| formula | space group | case | functional | remark | result |
|---|---|---|---|---|---|
| gaseous Co(CH3NC(CH3)NCH2)(Me-amd) | - | Me-amd: N,N'-dimethylacetamidinate | PW6B95-D3(BJ)//ωB97X-D3(BJ) | spin-contaminated | energy of the quintet relative to the triplet 10.6 kJ/mol; E(singlet) − E(triplet) 36.3 kJ mol⁻¹ |
| the aqueous cleavage of the Si-O bond of SiF3-OSi(OH)3 (a cluster model of SiO2) by HF2⁻ | - | 2 further explicit waters, etchant at 1 mol/L, associative path | PBE0-D3(BJ)/SMD//B3LYP-D4 | this method missed its lab check | ΔG of the product complex vs. separated reactants (25 °C) -39.2 kJ mol⁻¹ |
| HfSiO4 | I41/amd | vacancy of Hf next to interstitial H, charge -1, atom: O with 1 O at 1.49 Å, 1 Si at 1.71 Å and 1 Hf at 2.36 Å, 2.3 Å from the defect | PBEsol ΔSCF on r²SCAN geometries | such values missed their lab check; less sure, as charge may have moved towards the hole | O 1s core-level shift relative to the perfect crystal 1.88 eV |
| Al(CH3)2Cl2* → Al(CH3)Cl2* + CH3* on D0₂₃ ZrAl3(110) (Al-terminated) | - | - | rev-vdW-DF2 | this method puts whole depositions too far uphill | reaction energy for separately adsorbed reactants and products -0.44 eV |
| hexagonal Ti (titanium) | P63/mmc, #194 | vacancy-mediated migration of Be, on the Ti sublattice, in a pair with one Ti vacancy | r²SCAN | this method missed its lab check on differences between solutes | activation energy of diffusion with equilibrium vacancies 3.37 eV; activation energy for diffusion with a frozen-in vacancy concentration 1.03 eV |
| bimolecular gas-phase exchange ReF6 + Al(CH3)2Cl → ReClF5 + Al(CH3)2F | - | - | ωB97X-D3(BJ) | - | length of the new rhenium–chlorine bond in the first reaction product 2.24 Å; Re–Cl Mayer bond order in the first product (new bond) 1.22; Hirshfeld charge of Re in the first product 0.84 e; r_Al–F (new bond in product 2) 1.67 Å; Mayer bond order between the newly bonded Al and F atoms in the second product 1.06; Hirshfeld charge of the aluminum atom in the second product 0.65 e |
| alpha-cristobalite SiO2 (101) surface carrying 4.9 × 10¹⁴ single silanols/cm² | - | band of the Si-O stretch of OH bonded to Si (mixed with the bend of OH bonded to Si; motion of the slab's own bonds; the higher in wavenumber of 2 such; 6 modes per cell) at the reacting site before the step O-HfCl3* + Me2NNH2 → O-HfCl2(NHNMe2)* + HCl (earlier: HfCl4 binds at O-H and loses Cl as HCl), A_cell = 1.6 nm² | rev-vdW-DF2 | not checked against measurements | per-cell infrared absorption intensity for light polarized normal to the surface 290 km/mol |
| Ti2CN | I41/amd | Cd migration by the vacancy mechanism, an ordered alloy, on Ti's site, paired with a vacancy of Ti | PBEsol on r²SCAN geometries | not checked against measurements | vacancy–solute binding energy, positive for attraction 0.04 eV |
| hydroxylated α-Al2O3(0001), with 15.3 bridging OH per nm² | - | reaction O-H* + O-Mg(OH)* → (O)2Mg* + H2O (condensation; following O-H* + MgCp2 → O-Mg(C5H5)* + CpH and then O-Mg(C5H5)* + H2O → O-Mg(OH)* + CpH; the grafted Mg is bonded to one O and two OH of the surface), lateral cell size 1.37 nm² | transition-state theory on r²SCAN+rVV10 | not checked against measurements; the products lie above the transition state | log10 of the first-order rate constant for barrier crossing in 1/s at 100 °C 9.8; log10 of the first-order rate constant for barrier crossing in 1/s at 200 °C 10.4; log10 of the first-order rate constant for barrier crossing in 1/s at 300 °C 10.8; log10 of the first-order rate constant for barrier crossing in 1/s at 400 °C 11.1 |
| 4H-carborundum | - | Ti–Mg defect pair (Ti_Si–Mg_Si), 4H polytype, charge 0, spin 1, on the quasi-cubic site of Si and the quasi-cubic site of Si, about C1 symmetry, nucleus: Si with 4 C at 1.85 to 1.88 Å, 1.85 Å from the atom with the most spin | HSE | the ground state is unsure | spin-up minus spin-down electron count in the atom's Voronoi cell 0.000 electrons; s-orbital spin population in the atom's PAW sphere -0.003 electrons; N_p↑ − N_p↓ in the atom's PAW sphere -0.006 electrons; d-orbital spin population in the atom's PAW sphere 0.009 electrons |
| amorphous In-Zn oxide (In:Zn = 5:1) | - | O atom (bonded to 4 In at 2.08 to 2.26 Å), defect-free, quenched sample 7 | HSE06 on r²SCAN geometries | such values missed their lab check; a learned potential made the glass | nuclear quadrupole coupling constant C_Q of ¹⁷O -2.35 MHz |
| Al(CH3)Cl_ads → Al(CH3)_ads + Cl_ads on aluminum-terminated NiAl(100) | - | - | rev-vdW-DF2 | this method missed its lab check | forward activation barrier from the adsorbed reactant 0.11 eV |
| reaction Rh(acac)(cod)* → Rh(cyclo[CH2CH2CHCHCH2CHCHCH])(acac)* + H* on Rh(111) precovered with 11.4 Al per nm² | - | 1.57 nm² cell, acac: acetylacetonate, cod: 1,5-cyclooctadiene | harmonic transition-state theory on RPBE//rev-vdW-DF2 | the layer has a lower arrangement that the search missed; the search may have missed a lower arrangement of the layer; may be too fast, as any rise to the separated fragments isn't counted | log10 of the reactive sticking probability at 300 °C -2.9 |
| non-crystalline Al2O3 layer over a non-crystalline InGaZn4O7 underlayer | - | O atom (bonded to 1 H at 0.97 Å, 1 Al at 1.88 Å and 1 Zn at 1.92 Å; bonded to the added H; 0.3 Å into the amorphous Al2O3 from the interface) at an O vacancy with added 2 H (charge +4; 0.3 Å into the amorphous InGaZn4O7 from the interface) in a stack | PBEsol ΔSCF on HSE06 geometries | atoms' shifts narrowly missed their lab check; one small model of the interface; includes a wider rearrangement of the stack; an unsure alignment; atoms move off their sites; the passivant doesn't stay bonded at the defect | O 1s BE shift (reference: mean peak position inside the amorphous Al2O3, defect absent) 2.17 eV; initial-state part of ΔE_B(O 1s) w.r.t. the mean E_B of interior sites in amorphous Al2O3 with the defect absent 2.23 eV; final-state contribution to the O 1s core-level shift relative to the mean line inside defect-free amorphous Al2O3 -0.06 eV |
| monoclinic zirconium(IV) oxide | - | La–C defect pair (La_Zr–C_O), most stable geometry for each charge state | r²SCAN | the supercell may bias an open shell's anisotropy; not checked against measurements | P_min (q = 0), lowest principal value of the elastic dipole tensor P_ij (P > 0 for expansion) 15.3 eV; median of the three elastic dipole tensor eigenvalues for the defect with charge 0 (positive when the crystal tends to expand) 22.3 eV; highest principal component of the elastic dipole tensor, P_max (charge state 0, positive for expansion of the host) 30.0 eV |
| non-crystalline Ga-Zn oxide of metal composition Ga:Zn = 1:2 | - | O atom (bonded to 2 Ga and 1 Zn; 2.37 Å from the defect) at an O vacancy (charge +2; the missing O was bonded to 4 Zn; nearest metals Zn at 2.2 Å, Zn at 2.6 Å, Zn at 2.8 Å, Ga at 3.1 Å and Zn at 3.3 Å) | LAK on r²SCAN geometries | such values missed their lab check; a learned potential made the glass; includes a lasting rearrangement of the glass | nuclear quadrupole coupling constant C_Q of ¹⁷O 4.25 MHz |
| amorphous In-Ga-Zn-O (In:Ga:Zn = 4:1:1) | - | O atom (neighbours Zn at 2.08 Å (which has 5 O), In at 2.10 Å (6 O), In at 2.14 Å (6 O), In at 2.30 Å (6 O)), melt-quench model no. 5, without defects, 1 eV smearing, energy calibration from the experimental ZnO peak position | r²SCAN with a full core hole | such values missed their lab check; a learned potential made the glass | O K-edge XANES onset energy at σ = 0.25 Mb 531.72 eV; O K-edge XAS intensity-weighted average energy (IWAE, 528–548 eV) 538.24 eV; position of the 1st of 2 absorption peaks at the O K edge 533.6 eV; hν at the 2nd of 2 O K-edge absorption maxima 538.8 eV |
| OH-terminated amorphous InGaZnO4 (6.9 OH nm⁻²) | - | reaction OH* + EtSH → SEt* + H2O (surface group's replacement), lateral cell size 1.16 nm² | r²SCAN+rVV10 | one patch of a glass that a learned potential made | TS bond length of the new H-O bond 1.22 Å; TS bond length of the new Ga-S bond 2.53 Å; TS bond length of the scissile S-H bond 1.64 Å; TS bond length of the scissile Ga-O bond 1.86 Å; saddle-point imaginary-mode frequency (lower bound) 585 1/cm |
| GaN(0001), with three Cl for every four top Ga atoms | - | band of the Ga-Cl stretch of Cl bonded to Ga (3 modes per cell), A_cell = 1.0 nm² | GGA-PBEsol | the slab has an unscreened polarization field | d_avg of the bonds involved in the stretching mode 2.170 Å |
| tetragonal germanium(IV) oxide | - | Mo substituting for Ge, charge 0, spin 1, about D2h symmetry, nucleus: O with 2 Ge at 1.87 Å and 1 Mo at 1.97 Å, 1.97 Å from the atom with the most spin, mean of 2 alike | HSE | - | Fermi contact hyperfine coupling a_iso of ¹⁷O 4.84 MHz; A_dip(¹⁷O) (A∥ = A_iso + 2A_dip) 1.57 MHz; ¹⁷O quadrupole coupling constant 5.02 MHz; η 0.44; spin-up minus spin-down electron count in the atom's Voronoi cell 0.019 electrons; s-orbital spin population in the atom's PAW sphere -0.001 electrons |
| Cu | Fm-3m | ordered alloy with P on 1 of 16 Cu sites, neutral Cu15P cell of symmetry Im-3m, in tension along [110], other stresses relaxed | r²SCAN | - | lateral strain in the [001] direction at 1% elongation -0.9 %; lateral strain in the [001] direction at 2.5% elongation -2.2 %; lateral strain in the [001] direction at 5% elongation -4.6 %; lateral strain in the [001] direction at 6.2% elongation -5.9 %; lateral strain in the [001] direction at 7.5% elongation -7.3 %; lateral strain in the [001] direction at 8.8% elongation -8.8 % |
| amorphous In-Ga-Zn-O (In:Ga:Zn = 3:2:1) | - | Ga atom (bonded to 4 O at 1.82 to 1.89 Å) (the lower in coupling of 2 such), pristine, quenched model 7 | HSE06 on r²SCAN geometries | such values missed their lab check; a learned potential made the glass | ⁷¹Ga NMR quadrupolar coupling parameter C_Q 14.6 MHz |
| splitting of H2* into 2 H* on Al-terminated Al3Ti(110) with I precoverage of 8.6 per nm² | - | lateral cell area: 1.4 nm² | RPBE//rev-vdW-DF2 | the layer has a lower arrangement that the search missed; the surface itself rearranges; counts from the reactant's rearranged layer; the top may be too high, as its layer is in a higher form than the reactant's; the search may have missed a lower arrangement of the layer; may include a further rebuilding of the surface; a lower path may have been missed; DFT didn't follow the whole path | transition-state energy referenced to the vapor-phase reactant 1.68 eV |
| 2H-aluminium nitride | - | Co in an interstitial position, orientation-averaged, defect charge +1, spin moment 2 μ_B, concentration 1·10²⁰ cm⁻³, neglecting scattering by free electrons and holes | r²SCAN + T-matrix and Boltzmann transport | this method missed its lab check on dopants that give free carriers; the defect's scattering is probably a little low; leaves out scattering by the defect's spin or reorientation | phonon thermal conductivity at 300 K including only the defect's force-constant perturbation and not its mass 237 W/mK |